Simulation summary

r²SCAN-D4/SMD//B3LYP-D4 with no outer waters predicts that the aqueous conversion of [Ga(C3H10N2)(H2O)4]³⁺ (octahedral, singlet, ligand bound by 2 amine N) to [Ga(C3H11N2)(OH)(H2O)4]³⁺ (octahedral, singlet, ligand bound by 1 amine N, protonated at amine N) (balanced by liquid water; ligand, in any protonation state: 1,3-diaminopropane) (remark: not checked against measurements) has a standard Gibbs energy difference (products − reactants) at 25 °C of 2.3 kJ mol⁻¹. r²SCAN+rVV10 predicts that ZrCl4 adsorption on fluorinated monoclinic HfO2(001), bridging F coverage 7.6 nm⁻² (not dissociated, surface concentration 0.95E14 cm-2) (remark: one of several forms of this termination; the surface is metastable, as it has a lower form) has a surface deformation energy of 0.94 eV, an adsorbate contribution to the deformation energy of 1.24 eV, an E_int between the deformed adsorbate and surface of -4.71 eV, a dispersion component of the adsorption energy from the nonlocal correlation functional of -0.57 eV, a ΔE_ZPE on adsorption of 0.03 eV and a harmonic wavenumber of the highest-frequency adsorbate mode of 414 cm^-1. rev-vdW-DF2//r²SCAN+rVV10 gives NH2 on amorphous InGaZnO4 with 6.9 OH/nm² (not dissociated, surface concentration 0.86E14 cm-2) (remark: not checked against measurements; one small patch, and a learned potential made the glass; the surface is metastable, as it has a lower form; a bond of the surface opens) an energy of adsorption, negative when adsorption is favorable of -0.95 eV. r²SCAN+rVV10 gives one Ni atom on free-standing monolayer 1H-MoS2 with O in place of both S atoms of one column (remark: this method missed its lab check; a site away from the opening is lower) an E_sheet + E_free atom − E_sheet+atom at the most stable site of 2.78 eV, a most favorable site energy measured from bulk nickel of 2.06 eV and an energy of the most strongly bound site measured from the adatom state on the pristine sheet of 0.49 eV. r²SCAN molecular dynamics gives the recoil ejection of O from the surface of W(110), with half a layer of O in threefold hollows (2×1) (O knocked outward at 0° to the surface normal, no atom higher, 3 O-W bonds to the substrate, 1.13 nm² supercell at 0 K) (remark: not checked against measurements) an estimated outward translational energy of the desorbed O atom after a recoil of 7.778 eV of 0.23 eV and an estimated outward translational energy of the desorbed O atom after a recoil of 10.64 eV of 3.14 eV. r²SCAN+rVV10 predicts that the reaction HF(g) → HF(surface, split or whole) on rearranged NH2- and NH-terminated amorphous Si3N4 surface at an adsorbed HF coverage of 6.9 nm⁻² (cell area 1.16 nm²) (remark: not checked against measurements; a rebuilt layer, which a real surface needn't reach; its edge-sharing tetrahedra may be unusually reactive; one patch of a glass that a learned potential made) has a coverage-averaged reaction energy, 0 → this coverage of -1.84 eV and an average reaction energy from 5.2 per nm² to this coverage of -1.34 eV. DFT (r2SCAN) gives an O atom (bonded to 2 Ga and 1 Zn; to 1 In, 2 Ga and 1 Zn without the defect; 2.39 Å from the defect) at an O vacancy holding one H (charge +1; as H on metal; the missing O was bonded to 2 In and 2 Ga; nearest metals Ga at 2.1 Å, In at 2.2 Å, In at 2.2 Å, Ga at 2.4 Å and In at 3.5 Å) in amorphous In-Ga-Zn-O (In:Ga:Zn = 3:2:1) (remark: such values missed their lab check; a learned potential made the glass) a ¹⁷O quadrupole coupling C_Q (eQV_zz/h) of 3.82 MHz and a ηQ of 0.30. r²SCAN ΔSCF on r²SCAN+rVV10 geometries predicts that a Cl atom (bonded to B; one of 3 alike) of intact adsorbed BCl3 on pristine p(2×2)-reconstructed Si(100) with buckled dimers (0.85 nm⁻² coverage) (remark: not checked against measurements; at best metastable, as a reacted form is lower) has a Cl 2p3/2 core-level shift (CLS) from the line of Cl bound to B in gas-phase BCl3 of -3.64 eV, an initial-state component of the Cl 2p3/2 binding energy shift with respect to Cl bound to B in gaseous BCl3 of -1.54 eV and a final-state term of ΔBE(Cl 2p3/2) vs. gas-phase BCl3 (reference Cl bonded to B) of -2.10 eV. r²SCAN+rVV10 with HSE06 band edges predicts that As at the W position (As(W)) in 2H-WSe2 (P6_3/mmc, hexagonal) (remark: such peaks were too low in GaN; this method missed its lab check on levels) has a luminescence band maximum for radiative capture of an electron by the defect with charge 0 of 0.91 eV. RPBE//rev-vdW-DF2 predicts that Cl atom transfer from adsorbed Al(CH3)Cl to the Al-terminated RuAl(100) surface, leaving Al(CH3)* (remark: this method puts whole depositions too far uphill) has a reaction energy with each species adsorbed separately of 0.42 eV. optB88-vdW//rev-vdW-DF2 gives HF adsorbed on Rh(111) already carrying 6.0 N adatoms per square nanometre (A = 1.01 nm²) (remark: the same calculation in rev-vdW-DF2 missed its lab check on clean surfaces; the layer rearranges into a lower form than its reference) an Ead (negative = bound) of -0.25 eV and a change in adsorption energy relative to the clean surface (positive = weaker binding) of -0.04 eV. r²SCAN+rVV10 gives an Al atom (in C2H6Al; bonded to 2 C, and to 2 O of the surface) of reacted AlMe2Cl (split into C2H6Al (on O) and Cl (on Zn)) on hydroxylated wurtzite ZnO(0001) surface with 5.6 OH per nm² in bridge sites (0.92 nm⁻² coverage) (remark: the slab has an unscreened polarization field; other products may be lower) a shortest Al-C bond distance of 1.96 Å, a longest Al–C bond length of 2.00 Å, an Al–O(surf) bond length of 1.81 Å and a z − z(top heavy atom of the adsorbate-free surface) of 1.5 Å. ωB97M-V//ωB97X-D3(BJ) gives the gas-phase dissociative electron attachment e⁻ + NMe3 → NMe2 + CH3⁻ (parent molecule: trimethylamine) (remark: not checked against measurements) a thermochemical threshold at 0 K of 3.23 eV. DFT (PBEsol) gives wurtzite-type GaN with magnesium substituted on 8.33% and hafnium on 8.33% of the cation sites (unstressed single-domain crystal, disorder represented by a single Ga40Mg4Hf4N48 quasirandom cell) (remark: the same calculation in r2SCAN+rVV10 missed its lab check) a piezoelectric modulus d33 of 5.7 pm/V, a piezoelectric modulus d31 of -2.5 pm/V, a piezoelectric modulus d15 of -3.6 pm/V and an effective piezoelectric coefficient d33,f of a clamped film along c of 4.03 pm/V. transition-state theory on optB88-vdW//r²SCAN+rVV10 gives the reaction O-H* + WF6 → O-WF5* + HF at a full inhibitor layer of acetic acid (bound by AcOH + OH* → C2H3O2* + H2O; 5.4 per nm²) on a-Al2O3 with an OH site density of 7.2 sites/nm² (supercell area 1.11 nm², p_gas = 10 Pa) (remark: not checked against measurements; an unconfirmed saddle; one patch of a glass that a learned potential made; the reference layer relaxed to a lower form; the slab has a lower form; with estimated vibrations) an Arrhenius activation energy of the reaction from the adsorbed state at 400 °C of 2.50 eV, a log10 k_fwd (k_fwd in s⁻¹, adsorbed reactant) at 400 °C of -5.5 and a log10 of the reactive uptake coefficient at 400 °C of -20.7. DFT (r2SCAN) gives substitutional Pb solute on the Si site at a coherent (111) twin boundary in SiC (F-43m, cubic) (rotation-type twin, total supercell charge 0) (remark: not checked against measurements) an E_seg at the site nearest the fault plane, negative for binding of -0.052 eV and a change in fault energy per 1% of sites, estimated for a dilute random solid solution of 1.1 mJ/m².